First-principles data

* NaCuTe (space group P4/nmm), electrons: HSE06 + SOC max. power factor/τ (T = 300 K) 1.7 ×10¹⁰ W/(m K² s), max. power factor/τ (T = 600 K) 12 ×10¹⁰ W/(m K² s), max. power factor/τ (T = 900 K) 36 ×10¹⁰ W/(m K² s)
* MgAlCrO4 (space group Imma), absolute temperature 600 K: r2SCAN+U lattice thermal conductivity along the a axis 16 W m⁻¹ K⁻¹, κL along b 18 W m⁻¹ K⁻¹, phonon thermal conductivity parallel to c 18 W m⁻¹ K⁻¹